First-principles data

MoO₂Cl₂* → MoO₂Cl* + Cl* on Mo(110)
functional: harmonic transition-state theory on RPBE//rev-vdW-DF2
remark: it probably has a faster way to split
log10 of the forward rate constant in s⁻¹ (200 °C): 7.5
log10 of the forward rate constant in s⁻¹ (300 °C): 8.4
log10 of the forward rate constant in s⁻¹ (400 °C): 9.0
log10 of the backward rate constant in s⁻¹ (300 °C, per site at unit coverages): 4.2
log10 of the reaction probability per collision from the gas (300 °C): 0.0

reaction RuCp2* → Ru(Cp)* + (Cp)* on Ru(0001) precovered with 7.5 H per nm², cell cross-section 1.59 nm^2
functional: harmonic transition-state theory on RPBE//rev-vdW-DF2
remark: DFT didn't follow the whole path; may be too fast, as any rise to the separated fragments isn't counted; the reactant is unbound in this method, so this means little
log10 of the forward rate constant in s⁻¹ (200 °C): -4.0
log10 of the forward rate constant in s⁻¹ (300 °C): -1.1
log10 of the forward rate constant in s⁻¹ (400 °C): 0.9